Calculated properties

compound; symmetry; system; method; remark; γ_surf [J/m²]
Sc-Co-Cu compound Sc4CoCu3; P4/mmm, No. 123; (110) slab, thickness t = 4.5 Å; HISS; doubtful: it includes the strain energy of another functional's geometry; 1.47
Fe-Co-Al compound Fe4CoAl; P4/mmm, No. 123; (110) slab, thickness t = 7.9 Å; PBEsol; -; 2.52